DFT-r2SCAN predicts that a N interstitial in 4H-silicon carbide (P6_3mc, #186) (4H polytype, charge state -1) has an on-site force constant of N (softest direction) of 6.6 eV/Å², an on-site force constant of N (intermediate direction) of 22.7 eV/Å² and an on-site force constant of N (stiffest direction) of 60.4 eV/Å².